Calculated properties

We ran PET-OMAD-S (machine-learned potential) on monoclinic Hg₂Zn₃Se₃Te₂ [Cm, #8] (remark: without LO-TO splitting) and found that its highest zone-center phonon frequency is 209 cm-1.
When La4InGa2 [R-3m] is calculated with PBEsol (remark: without LO-TO splitting), the highest zone-center phonon frequency is 144 cm-1.
We ran PET-OMAD-S (machine-learned potential) on monoclinic RuOsTe₄ [P2/m, #10] (remark: without LO-TO splitting) and found that its highest zone-center phonon frequency is 227 cm-1.
When tetragonal Ta₄IrCo [P4/mcc, #124] is calculated with PET-OMat-S (machine-learned potential) (remark: without LO-TO splitting), the highest zone-center phonon frequency is 285 cm-1.
When hexagonal Hf₂NiAsP [P6₃/mmc, #194] is calculated with MACE-MPA-0 (machine-learned potential) (remark: without LO-TO splitting), the highest zone-center phonon frequency is 427 cm-1.
We ran MACE-MPA-0 (machine-learned potential) on tetragonal In₂BP₃ [I4̄m2, #119] (remark: without LO-TO splitting) and found that its highest zone-center phonon frequency is 455 cm-1.
When trigonal CoPd₄Ni₃ [P3m1, #156] is calculated with r2SCAN (remark: without LO-TO splitting), the highest zone-center phonon frequency is 271 cm-1.
We ran PET-MAD-S 1.6 (machine-learned potential) on trigonal Sc₃AsS₂ [P3̄m1, #164] (remark: without LO-TO splitting) and found that its highest zone-center phonon frequency is 301 cm-1.
We ran MACE-MPA-0 (machine-learned potential) on HfTiV2N4 [R3m] (remark: without LO-TO splitting) and found that its highest zone-center phonon frequency is 547 cm-1.
We ran PET-OMat-S (machine-learned potential) on tetragonal TiTa₄Mn₅ [P4/mmm, #123] (remark: without LO-TO splitting) and found that its highest zone-center phonon frequency is 317 cm-1.
When Ni6Zn2Ge [P-62m] is calculated with PET-OMat-S (machine-learned potential) (remark: without LO-TO splitting), the highest zone-center phonon frequency is 277 cm-1.
We ran PBEsol on Ca8Mg2Rh [C2/m] (remark: without LO-TO splitting) and found that its highest zone-center phonon frequency is 196 cm-1.